{"compound": "InP containing 4×10¹³ Be atoms/cm³ and strained by +0.6%", "method": "VASP (r²SCAN)", "impurity binding energy [meV]": 34.0, "root-mean-square radius √⟨r²⟩ [nm]": 2.92}